Simulation summary

- w-aluminum nitride, Ga_Al-Zr_Al associate, charge 0, spin 1/2, about Cs symmetry, nucleus: Al with 4 N at 1.87 to 1.92 Å, 3.0 Å from the atom with the most spin: DD-PBE0 on HSE06 geometries ²⁷Al nuclear quadrupole coupling constant (NQCC) -2.68 MHz, atomic spin population (Voronoi partitioning) 0.013 electrons